| Formula | Symmetry | System | Method | Remark | Result |
|---|---|---|---|---|---|
| Pu4As3P | Pm-3m, no. 221 | - | r²SCAN | doubtful: the cells may be in different spin or electronic states, so their differences needn't come from the stated change | density of states within about 0.2 eV of the Fermi level 1.065 states/eV per atom; spin polarisation near the Fermi level 98.79 %; largest spin moment on one atom 4.794 μB |
| Ti2Pd3NiGe3 | Amm2, no. 38 | +1.5% equibiaxial strain in (001) | optB88-vdW | - | density of states within about 0.2 eV of the Fermi level 0.969 states/eV per atom |